Simulation summary

Crystal; Symmetry; Case; Theory; Remark; Result
Rh(100) + 7.0 I/nm² (adsorbed on the bare surface); -; 1.15 nm² surface cell; r²SCAN+rVV10; "its electronic state is in doubt; r2SCAN+rVV10's magnetism here may be an artefact"; "q_I from Bader charge analysis, averaged over added I with 4 Rh in the first coordination shell -0.09 e; average I–Rh bond length of added I bonded to 4 Rh 2.702 angstrom"
bare monoclinic WO3(001); -; reaction H2 → H* + H* (dissociative adsorption), 1.08 nm² cell; r²SCAN+rVV10; -; "formed H-O bond length in the final state (FS) 1.01 angstrom; formed H-W bond length in the final state (FS) 1.83 angstrom"
O vacancy with 2 N in place of 2 O beside it near the interface of amorphous HfO2 on monolayer MoS2; -; in the amorphous HfO2, 1.1 Å away from interface 1; r²SCAN+rVV10; "one site in one model; a metastable level in HSE06; involves a charge at which two N have bonded as N2 or its anion; the defect moves or rebonds away from this site; includes a wider rearrangement of the stack; the same calculation in HSE06 missed its lab check"; "thermodynamic charge transition level ε(+6/+5) relative to the valence band maximum of monolayer MoS2 1.20 eV; thermodynamic charge transition level ε(+5/+4) relative to the valence band maximum of monolayer MoS2 1.07 eV"
anatase TiO2; I41/amd; Cr on Ti's site, charge +1, spin 1/2, about Cs symmetry, nucleus: O with 1 Cr at 1.90 Å and 2 Ti at 1.96 to 1.98 Å, 1.9 Å from the atom with the most spin, mean of 2 alike; HSE; -; "isotropic part of the ¹⁷O hyperfine tensor 3.15 MHz; A_dip(¹⁷O) (A∥ = A_iso + 2A_dip) -5.42 MHz; ¹⁷O quadrupolar coupling constant C_Q -3.55 MHz; EFG asymmetry (V_xx − V_yy)/V_zz 0.21; Voronoi atomic spin population ρ 0.015 electrons; PAW-sphere p spin population of the atom 0.005 electrons"
aqueous cleavage of the Si-O bond of Si(OH)2-O in the ring Si(OH)2O(SiH2O)3 (a cluster model of SiO2) by HF with H3PO4; -; associative reaction path, 1 M etchant as a preformed complex, 3 added explicit waters; LC-ωPBE-D3(BJ)/SMD//B3LYP-D4; this method missed its lab check; "ΔG_RC relative to isolated reactants (T = 25 °C) 16.5 kJ mol⁻¹; ΔG‡(TS1) vs. separated reactants (Si–F formation + H transfer, 25 °C) 58.0 kJ mol⁻¹; Gibbs free energy change for forming the intermediate adduct from the separated reactants at 25 °C 42.9 kJ mol⁻¹; ΔG(separated reactants → product complex) at 25 °C 17.4 kJ mol⁻¹"
first intermediate in the aqueous oxidation of the Si-Si bond of SiF3-SiH2PH2 (a cluster model of phosphorus-doped silicon) by H2O2; -; "3 further explicit waters, etchant at 1 mol/L, multistep oxidation; at this point: adduct"; B3LYP-D4/C-PCM; -; "Si-Si bond distance (bond to the leaving group) 2.345 angstrom; new Si–O bond length 2.023 angstrom; angle subtended at the central atom by the added group and the leaving group 87 °"
F-Si(100)(2×1) with one Si-F bond on each dimer atom; -; one impact of a neutral 25 eV Kr atom, θ_i = 0°, b = 1.31 Å from Si at −2.5 Å and 0.63 Å from Si at −3.9 Å relative to the top, T_slab = 0 K, at max force on the projectile; r²SCAN molecular dynamics; one trajectory, not a mean; "total force on the impinging particle 12.2 eV/Å; projectile distance to the closest silicon atom 2.03 angstrom; projectile depth below the topmost host atom (negative if above) 1.13 angstrom; kinetic energy of the projectile 12.25 eV"
osmium; P6_3/mmc; Bi on a lattice site (Bi_Os); PBEsol on r²SCAN geometries; not checked against measurements; solution energy of Bi relative to bulk Bi 4.17 eV
TiSi; Pnma; Sb on Si's site; r²SCAN; not checked against measurements; Sb impurity formation energy, referenced to bulk Sb and bulk Si 1.96 eV
amorphous In-Zn oxide (In:Zn = 1:3); -; "O atom (bonded to 1 In and 3 Zn; 3.66 Å from the defect) at interstitial H (charge -1; as a hydroxyl; nearest metals Zn at 2.4 Å, Zn at 2.9 Å, In at 2.9 Å, Zn at 2.9 Å and In at 3.0 Å)"; LAK on r²SCAN geometries; "such values missed their lab check; a learned potential made the glass; it may ionize in a larger cell; metals trap two of the electrons, and in HSE06 such forms are almost never as stable as charge +1; includes a lasting rearrangement of the glass"; ¹⁷O quadrupolar coupling constant C_Q -1.46 MHz
adsorbate-free Pd(111); -; "O atom (in C5MoO5; bonded to C and Mo) of reacted Mo(CO)6 (split into C5MoO5 (on Pd) and CO (on Pd)), θ = 0.95 nm⁻²"; PBEsol ΔSCF on r²SCAN+rVV10 geometries; "not checked against measurements; other products may be lower"; core-level shift (CLS) of O 1s, after addition of the surface's pre-adsorption work function, with respect to O bound to C in the free hexacarbonylmolybdenum(0) molecule -3.17 eV
amorphous Ga-Zn oxide (Ga:Zn = 1:2); -; "Zn atom (neighbours O at 1.89, 1.89, 2.13 and 2.14 Å; nearest metal Zn at 2.73 Å; 3.43 Å from the defect) at an O vacancy (charge +2; the missing O was bonded to 3 Zn; nearest metals Zn at 1.8 Å, Zn at 1.9 Å, Ga at 3.0 Å, Ga at 3.1 Å and Ga at 3.2 Å)"; r²SCAN; "such values missed their lab check; a learned potential made the glass; includes a lasting rearrangement of the glass"; "⁶⁷Zn C_Q -33.2 MHz; electric-field-gradient (EFG) asymmetry η 0.64"
baddeleyite-type hafnia; -; W–vacancy defect pair (W_Hf–V_O), charge -2, spin 1, on the O site with 3 Hf at a mean 2.08 Å, about C1 symmetry, nucleus: Hf with 6 O at 2.06 to 2.38 Å and 1 W at 2.75 Å, 2.75 Å from the atom with the most spin; PBEsol on HSE06 geometries; the ground state is unsure; Voronoi atomic spin population ρ 0.054 electrons
cubic boron nitride; -; C–Mg defect pair (C_N–Mg_B), charge -1, spin 1/2, about C3v symmetry, nucleus: B with 4 N at 1.56 to 1.57 Å, 2.71 Å from the atom with the most spin, mean of 3 alike; DD-PBE0 on HSE06 geometries; -; "isotropic hyperfine parameter a for ¹¹B -0.06 MHz; dipolar hyperfine coupling T of ¹¹B (A∥ = a_iso + 2T) 1.11 MHz; ¹¹B quadrupolar coupling constant C_Q 0.07 MHz; Voronoi atomic spin population ρ -0.001 electrons"
gold; Fm-3m; C_i at the 1/2⟨110⟩ 60° dislocation, b = 1/2⟨110⟩, line direction ⟨110⟩, slip plane (111), defect spacing of 8.7 Å along the line; RPBE on PBEsol geometries; the same calculation in r2SCAN missed its lab check in other metals; defect–dislocation interaction energy, with attraction counted as positive 0.30 eV
a-In–Ga–Zn–O with cation ratio In:Ga:Zn = 3:1:1; -; O atom (bonded to 1 In, 1 Ga and 1 Zn at 1.82 to 2.11 Å), defect-free, melt-quenched sample 7; r²SCAN with semicore states; "such values missed their lab check; a learned potential made the glass"; ¹⁷O quadrupolar coupling constant C_Q 5.17 MHz